- cubic MgAlF6 (space group No. 225): r2SCAN average frequency weighted by the Mg partial VDOS 305 1/cm, average frequency weighted by the Al partial VDOS 371 1/cm, average frequency weighted by the F partial VDOS 285 1/cm
- tetragonal KNiPS4 (space group No. 136): r2SCAN+rVV10 average frequency weighted by the K partial VDOS 103 1/cm, average frequency weighted by the Ni partial VDOS 211 1/cm, average frequency weighted by the P partial VDOS 414 1/cm, average frequency weighted by the S partial VDOS 252 1/cm
- cubic dizirconium carbide: r2SCAN average frequency weighted by the Zr partial VDOS 189 1/cm, average frequency weighted by the C partial VDOS 534 1/cm
- orthorhombic CsCuO2 (space group No. 63): r2SCAN average frequency weighted by the Cs partial VDOS 63 1/cm, average frequency weighted by the Cu partial VDOS 280 1/cm, average frequency weighted by the O partial VDOS 417 1/cm